Within transition-state theory on HSE06-D3(BJ)//r2SCAN+rVV10, the reaction Ru(tmm)(CO)3 → Ru(tmm)(CO)2* + CO (Ru(tmm)(CO)3 = tricarbonyl(trimethylenemethane)ruthenium) at a full inhibitor layer of benzotriazole (bound by benzotriazole + NH2* → C6H4N3* + NH3; 3.4 per nm²), less one molecule per cell, on a-Si$_3$N$_4$ surface bearing 4.3 NH$_2$ groups and 4.3 NH groups per nm² (lateral cell area 1.16 nm², under 10 Pa of gas) (remark: not checked against measurements; an unconfirmed saddle; its edge-sharing tetrahedra may be unusually reactive; one patch of a glass that a learned potential made; the slab has a lower form; with estimated vibrations) is found to have an activation energy for reaction out of the adsorbed state from the Arrhenius equation at 250 °C of 1.95 eV, a log10 k$_{fwd}$ (k$_{fwd}$ in s⁻¹, adsorbed reactant) at 250 °C of -5.4, a lg(k$_{rev}$/s⁻¹), T = 250 °C of 5.1 and a log10 of the fraction of impinging molecules that react at 250 °C of -16.8. A surface Si atom (bonded to 4 Ni and Si, and to Br of the adsorbate; 0.1 Å above the adsorbate-free surface's top heavy atom) beside adsorbed atomic Br on bare, unpassivated NiSi(010) (space group No. 62, Pnma setting, b shortest) (0.89 nm⁻² coverage) was studied in r2SCAN ΔSCF on r2SCAN+rVV10 geometries (remark: its lab check passed, but had no case like this; the thin slab distorts; the surface is metastable, as it has a lower form), where its Si 2p3/2 core-level binding energy (CLBE, Fermi-level reference, aligned to one measured peak) equals 99.78 eV, its binding energy offset of the silicon 2p3/2 photoemission peak from the substrate's own peak equals 0.21 eV, its initial-state component of the Si 2p3/2 binding energy shift with respect to the substrate line equals 0.16 eV and its Si 2p3/2 final-state shift vs. the substrate line equals 0.05 eV. Within rev-vdW-DF2, Mo(CH3NCH2)(N(CH3)2)3 adsorbed on Mo(110) precovered with 9.1 C per nm² (lateral cell area: 1.75 nm²) (remark: this method missed its lab check on clean surfaces; the surface itself rearranges; the layer has a lower arrangement that the search missed; may include a further rebuilding of the surface) is found to have a formation energy relative to Mo(s), CH$_4$(g), NH$_3$(g) and H$_2$(g) of 5.15 eV and a shift in adsorption energy vs. the clean surface (positive if weaker) of 0.46 eV. gas-phase Mo(C$_2$H$_4$)(CO) fragmentation yielding Mo(CO) and C$_2$H$_4$ was studied in PBE0-D3(BJ)//ωB97X-D3(BJ) (remark: not checked against measurements; a ground state's spin is unsure), where its 0 K bond dissociation energy equals 1.66 eV. The reaction O-Hf(NEtMe)3* + H2O → O-Hf(NEtMe)2(OH)* + HNEtMe (co-reactant's ligand exchange; following O-H* + Hf(NEtMe)4 → O-Hf(NEtMe)3* + HNEtMe; the grafted Hf is bonded to two O of the surface) on hydroxylated HfO$_2$ (monoclinic) ($\bar{1}$11), 2.3 terminal + 2.3 bridging OH/nm^2 (lateral cell area of 1.31 nm²) was studied in transition-state theory on rev-vdW-DF2//r2SCAN+rVV10 (remark: r2SCAN+rVV10 missed its lab check on barriers; a higher saddle may lie on the way; the barrier may be largely the molecule's release from another site), where its log₁₀ of the rate of crossing the barrier from the gas, per free site, in s⁻¹, at p = 1 Torr and T = 300 °C equals 1.4, its log₁₀ of the rate of crossing the barrier from the gas, per free site, in s⁻¹, at p = 1 Torr and T = 400 °C equals 1.5, its common logarithm of the rate constant in s⁻¹ for the adsorbed reactant to cross the barrier at 100 °C equals -1.9, its common logarithm of the rate constant in s⁻¹ for the adsorbed reactant to cross the barrier at 200 °C equals 1.2, its common logarithm of the rate constant in s⁻¹ for the adsorbed reactant to cross the barrier at 300 °C equals 3.3 and its common logarithm of the rate constant in s⁻¹ for the adsorbed reactant to cross the barrier at 400 °C equals 4.7. a bilayer of MoSSe (S-Mo-Se from the bottom) on MoSSe (Se-Mo-S from the bottom) sliding from AbA BaB to AbA CbC stacking (stacking listed bottom to top, anions in uppercase) was studied in r2SCAN+rVV10 (remark: not checked against measurements), where its ideal interlayer shear strength for sliding from AbA BaB stacking equals 481 MPa. the reaction (MeCp)* + O* → cyclo[C(CH2)CHCHCHCH]* + OH* on Pt(111) was studied in optB88-vdW//rev-vdW-DF2 (remark: the same calculation in rev-vdW-DF2 missed its lab check; the barrier may be too low, as DFT didn't follow the whole path), where its E$_{TS}$ − E$_{IS}$, with the reactants adsorbed separately as the initial state equals 0.87 eV. The point defect Pb$_{\mathrm{Ga}}$ in wurtzite GaN in P6$_3$mc, hexagonal (Δμ$_i$ = 0 for all elements, relative to the elemental phases) was studied in r2SCAN with HSE06 band edges (remark: not checked against measurements), where its defect formation enthalpy with the Fermi energy at midgap equals 3.65 eV and its most stable charge state with the Fermi level at midgap equals 1 e.